DFT results

- ZrTi₂N₃ (space group Immm): r2SCAN D(E) averaged from about 0.4 eV below to about 0.4 eV above EF 0.414 states/eV per atom